We ran HSE06 on ordered In0.5Al0.5Sb [P3m1] (biaxially strained by -1.5% in the (0001) plane) and found that its theoretical VBM–CBM gap is 1.09 eV.